Simulation summary

rev-vdW-DF2 gives HCN(ads) on F-precovered Ru(0001) with an F areal density of 7.9 × 10^14 cm⁻² (slab area 1.02 × 10⁻¹⁴ cm² per cell) a q<sub>Bader</sub>(ads) of -0.51 e, a change in work function due to adsorption of -0.42 eV and a highest adsorbate normal-mode frequency (harmonic approximation) of 3044 1/cm.
r²SCAN+rVV10 predicts that phenol adsorbed on amorphous Al2O3 with 7.2 OH per nm² (undissociated, 0.90 molecules/nm²) (remark: one small patch, and a learned potential made the glass; the surface is metastable, as it has a lower form) has a total Bader charge summed over the adsorbate atoms, net of nuclear charge of -0.01 e and an adsorption-induced vacuum level shift of -0.28 eV.
rev-vdW-DF2 predicts that SiH<sub>3</sub>SiH<sub>2</sub> on the Mo/Si-terminated (110) surface of tetragonal MoSi<sub>2</sub> (remark: an adsorbate has partly split) has a q<sub>Bader</sub>(ads) of -0.53 e, an adsorption-induced work function change at a coverage of one adsorbate per 1.25 nm² of 0.00 eV and a highest adsorbate normal-mode frequency (harmonic approximation) of 2111 1/cm.
rev-vdW-DF2 gives Ta((CH3)3CN) adsorbed on N-terminated ε-TaN(10-11) a q<sub>Bader</sub>(ads) of -0.23 e, an adsorption-induced work function change at a coverage of one adsorbate per 1.12 nm² of -0.95 eV and a highest adsorbate normal-mode frequency (harmonic approximation) of 3031 1/cm.
rev-vdW-DF2 gives Ni/Si-terminated NiSi(111) with adsorbed CH<sub>2</sub>CCH a q<sub>Bader</sub>(ads) of -1.91 e, an adsorption-induced work function change at a coverage of one adsorbate per 1.16 nm² of -0.38 eV and a highest adsorbate normal-mode frequency (harmonic approximation) of 3112 1/cm.
r²SCAN+rVV10 gives CO/a-SiO<sub>2</sub> (4.1 F nm⁻²) (undissociated, 0.69 molecules/nm²) (remark: one small patch, and a learned potential made the glass; the surface is metastable, as it has a lower form) a total Bader charge summed over the adsorbate atoms, net of nuclear charge of 0.00 e and an adsorption-induced vacuum level shift of -0.01 eV.
rev-vdW-DF2 predicts that Al(acac)(CH<sub>3</sub>) on the Cu(111) surface (acac: acetylacetonate) has a q<sub>Bader</sub>(ads) of 0.43 e, an adsorption-induced work function change at a coverage of one adsorbate per 0.9 nm² of -0.94 eV and a highest adsorbate normal-mode frequency (harmonic approximation) of 3116 1/cm.
rev-vdW-DF2 predicts that CCCHCHCC adsorbed on Mo(321) has a q<sub>Bader</sub>(ads) of -2.44 e, an adsorption-induced work function change at a coverage of one adsorbate per 1.11 nm² of -0.09 eV and a highest adsorbate normal-mode frequency (harmonic approximation) of 3078 1/cm.
r²SCAN+rVV10 predicts that Si(OEt)4 adsorbed on Ir(111), with a quarter layer of O in fcc hollows (2×2) (coverage 0.98 per nm², intact) (remark: at best metastable, as a reacted form is lower in r2SCAN+rVV10) has a total Bader charge summed over the adsorbate atoms, net of nuclear charge of 0.18 e and an adsorbate-induced work function change of -1.35 eV.
rev-vdW-DF2 predicts that atomic H on Cp-precovered Rh(111) (1.9 Cp/nm²) (slab area 1.57 × 10⁻¹⁴ cm² per cell) has a q<sub>Bader</sub>(ads) of -0.18 e, a change in work function due to adsorption of -0.01 eV and a highest adsorbate normal-mode frequency (harmonic approximation) of 1092 1/cm.
r²SCAN+rVV10 gives acetone adsorbed on diamond(100)-(2×1), with one H on each dimer atom (undissociated, 0.99 molecules/nm²) a total Bader charge summed over the adsorbate atoms, net of nuclear charge of -0.02 e and an adsorption-induced vacuum level shift of -0.29 eV.
r²SCAN+rVV10 predicts that AlMe3 adsorbed on hydroxylated rutile SnO2(110), with 4.7 terminal OH and 4.7 bridging OH per nm² (undissociated, 0.78 molecules/nm²) (remark: at best metastable, as a reacted form is lower in r2SCAN+rVV10) has a total Bader charge summed over the adsorbate atoms, net of nuclear charge of 0.05 e and an adsorption-induced vacuum level shift of 0.60 eV.
rev-vdW-DF2 gives CoCl adsorbed on Co(0001) a q<sub>Bader</sub>(ads) of -0.12 e, an adsorption-induced work function change at a coverage of one adsorbate per 0.85 nm² of 0.82 eV and a highest adsorbate normal-mode frequency (harmonic approximation) of 437 1/cm.
r²SCAN+rVV10 gives RuCp2 adsorbed on bare rutile TiO2(110) (undissociated, 0.87 molecules/nm²) a total Bader charge summed over the adsorbate atoms, net of nuclear charge of 0.08 e and an adsorption-induced vacuum level shift of -0.63 eV.
rev-vdW-DF2 predicts that CHNH<sub>2</sub> on β-Mo<sub>2</sub>N(001) with both Mo and N atoms in the terminating layer has a q<sub>Bader</sub>(ads) of -0.65 e, an adsorption-induced work function change at a coverage of one adsorbate per 1.08 nm² of -0.43 eV and a highest adsorbate normal-mode frequency (harmonic approximation) of 3334 1/cm.
r²SCAN+rVV10 predicts that CF4 adsorbed on hydroxylated monoclinic HfO2(-111), with 2.3 terminal OH and 2.3 bridging OH per nm² (coverage 0.76 per nm², intact) has a total Bader charge summed over the adsorbate atoms, net of nuclear charge of -0.02 e and an adsorption-induced vacuum level shift of -0.16 eV.
r²SCAN+rVV10 gives SiCl<sub>2</sub> adsorbed on hydroxylated m-ZrO<sub>2</sub>(-111), 4.5 bridging OH nm⁻² (undissociated, 0.75 molecules/nm²) (remark: a bond of the surface opens) a total Bader charge summed over the adsorbate atoms, net of nuclear charge of 0.31 e and an adsorption-induced vacuum level shift of 0.84 eV.
rev-vdW-DF2 predicts that Ru(dmbd)(CO)3 adsorbed on Al-terminated RuAl(100) precovered with 4.3 C2H5 per nm² (1.61 nm² cell, dmbd: 2,3-dimethylbutadiene) has a q<sub>Bader</sub>(ads) of -0.04 e, a change in work function due to adsorption of -0.29 eV and a highest adsorbate normal-mode frequency (harmonic approximation) of 3112 1/cm.
rev-vdW-DF2 predicts that dmap adsorbed on Si-terminated NiSi2(111) (dmap: 1-dimethylamino-2-propoxide) has a q<sub>Bader</sub>(ads) of -0.79 e, an adsorption-induced work function change at a coverage of one adsorbate per 1.15 nm² of -1.16 eV and a highest adsorbate normal-mode frequency (harmonic approximation) of 3042 1/cm.
rev-vdW-DF2 gives Co/Si-terminated CoSi(100) with adsorbed CH<sub>2</sub>C a q<sub>Bader</sub>(ads) of -1.09 e, an adsorption-induced work function change at a coverage of one adsorbate per 1.17 nm² of -0.11 eV and a highest adsorbate normal-mode frequency (harmonic approximation) of 3060 1/cm.
rev-vdW-DF2 gives Al/Ir-terminated IrAl(110) with adsorbed Ir(PF<sub>3</sub>)<sub>4</sub> (remark: some starts fell apart, so it may be short-lived) a q<sub>Bader</sub>(ads) of -0.80 e, an adsorption-induced work function change at a coverage of one adsorbate per 1.79 nm² of 0.24 eV and a highest adsorbate normal-mode frequency (harmonic approximation) of 864 1/cm.
r²SCAN+rVV10 predicts that atomic Cl adsorbed on hydroxylated wurtzite ZnO(10-10), with 3.0 terminal OH, 3.0 bridging OH and 3.0 H2O per nm² (adsorbate loading of 0.75 per nm²) has a total Bader charge summed over the adsorbate atoms, net of nuclear charge of -0.47 e, an adsorption-induced vacuum level shift of 0.29 eV and an adsorbate magnetic moment, Hirshfeld spin analysis, magnitude of 0.39 μ_B.
r²SCAN+rVV10 predicts that trimethylaluminum (TMA) adsorbed on clean AlN(10-10) (undissociated, 1.08 molecules/nm²) (remark: at best metastable, as a reacted form is lower in r2SCAN+rVV10) has a total Bader charge summed over the adsorbate atoms, net of nuclear charge of -0.01 e and an adsorption-induced vacuum level shift of 0.18 eV.
rev-vdW-DF2 gives adsorbed RuF2 on the Ru/Si-terminated (110) surface of CsCl-type RuSi a q<sub>Bader</sub>(ads) of -1.25 e, an adsorption-induced work function change at a coverage of one adsorbate per 0.97 nm² of 0.15 eV and a highest adsorbate normal-mode frequency (harmonic approximation) of 495 1/cm.